Computed values

| Formula | Symmetry | System | Method | Remark | Result |
|---|---|---|---|---|---|
| TiSi | Pnma | Cu replacing Ti | RPBE | not checked against measurements | defect formation energy relative to the lowest-energy Cu site at the Ti-rich limit where a native defect becomes spontaneous 4.21 eV; defect formation energy relative to the lowest-energy Cu site at the Si-rich limit where a native defect becomes spontaneous 0.00 eV; formation energy relative to the most stable Cu site, at the midpoint of the chemical potential range 1.01 eV |
| TaSi2 | P6222 | Cu on Si's site | r2SCAN | not checked against measurements | defect formation energy relative to the lowest-energy Cu site at the Ta-rich limit where a native defect becomes spontaneous 0.00 eV; defect formation energy relative to the lowest-energy Cu site at the Si-rich limit where a native defect becomes spontaneous 1.71 eV; formation energy relative to the most stable Cu site, at the midpoint of the chemical potential range 0.00 eV |
| Ni2Si | Pnma | Cu on Ni's site, the 4c Ni site whose nearest neighbor is Si at 2.32 Å | r2SCAN | not checked against measurements | defect formation energy relative to the lowest-energy Cu site at the Ni-rich limit where a native defect becomes spontaneous 1.01 eV; defect formation energy relative to the lowest-energy Cu site at the Si-rich limit where a native defect becomes spontaneous 0.00 eV; formation energy relative to the most stable Cu site, at the midpoint of the chemical potential range 0.00 eV |
| Al3Nb | I4/mmm | Cu replacing Al, Al site (2b) in the TiAl3-type structure | r2SCAN | not checked against measurements | defect formation energy relative to the lowest-energy Cu site at the Al-rich limit where a native defect becomes spontaneous 1.48 eV; defect formation energy relative to the lowest-energy Cu site at the Nb-rich limit where a native defect becomes spontaneous 0.23 eV; formation energy relative to the most stable Cu site, at the midpoint of the chemical potential range 0.23 eV |
| WSi2 | I4/mmm | Cu replacing Si | PBEsol | not checked against measurements | defect formation energy relative to the lowest-energy Cu site at the W-rich limit where a native defect becomes spontaneous 0.00 eV; defect formation energy relative to the lowest-energy Cu site at the Si-rich limit where a native defect becomes spontaneous 2.30 eV; formation energy relative to the most stable Cu site, at the midpoint of the chemical potential range 0.00 eV |
| PtSi | Pnma | Cu replacing Si | RPBE | not checked against measurements; the crystal distorts easily, so it may depend on the cell | defect formation energy relative to the lowest-energy Cu site at the Pt-rich limit where a native defect becomes spontaneous 0.00 eV; defect formation energy relative to the lowest-energy Cu site at the Si-rich limit where a native defect becomes spontaneous 0.34 eV; formation energy relative to the most stable Cu site, at the midpoint of the chemical potential range 0.00 eV |
| Al3Ti | I4/mmm | Cu replacing Ti, D0_22 structure | r2SCAN | not checked against measurements | defect formation energy relative to the lowest-energy Cu site at the Al-rich limit where a native defect becomes spontaneous 0.00 eV; defect formation energy relative to the lowest-energy Cu site at the Ti-rich limit where a native defect becomes spontaneous 1.58 eV; formation energy relative to the most stable Cu site, at the midpoint of the chemical potential range 0.25 eV |
| VSi2 | P6222 | Cu on Si's site | r2SCAN | not checked against measurements | defect formation energy relative to the lowest-energy Cu site at the V-rich limit where a native defect becomes spontaneous 0.00 eV; defect formation energy relative to the lowest-energy Cu site at the Si-rich limit where a native defect becomes spontaneous 2.47 eV; formation energy relative to the most stable Cu site, at the midpoint of the chemical potential range 0.00 eV |